PBEsol on r2SCAN geometries predicts that Ca impurity in W (space group Pm-3n) (remark: the same calculation in r2SCAN missed its lab check on differences between solutes) has a Q_vac (equilibrium, from the most stable site) of 5.78 eV.
RPBE on r2SCAN geometries predicts that Li impurity in Ti (space group P6_3/mmc) (remark: the same calculation in r2SCAN missed its lab check on differences between solutes; this route is in doubt) has a Q_vac (equilibrium, from the most stable site) of 2.54 eV.
r2SCAN gives Ni impurity in Hf (space group P6_3/mmc) (remark: this method missed its lab check on differences between solutes) a Q_vac (equilibrium, from the most stable site) of 3.14 eV.
optB86b-vdW on r2SCAN geometries gives Sb impurity in Ir (space group Fm-3m) (remark: the same calculation in r2SCAN missed its lab check on differences between solutes) a Q_vac (equilibrium, from the most stable site) of 3.77 eV.
PBEsol on r2SCAN geometries predicts that Os impurity in Nb (space group Im-3m) (remark: the same calculation in r2SCAN missed its lab check on differences between solutes) has a Q_vac (equilibrium, from the most stable site) of 4.70 eV.